Calculated properties

According to r2SCAN on r2SCAN+rVV10 geometries, a vacuum-separated HfO$_{2}$ (100) slab containing 6 cation planes and constructed from the non-centrosymmetric orthorhombic structure (space group Pca2_1) (polar axis c, 1×2 cell, bare, doped with 2 N for O and 1 O vacancy per 51 Å² cell, dopants in the outermost cation layer) (remark: the same calculation in r2SCAN+rVV10 missed its lab check; the doped film is only metastable; the doped film is only metastable with the dopants in the middle) has an E$_{seg}$ relative to the film center (negative favors segregation) of -0.512 eV per N.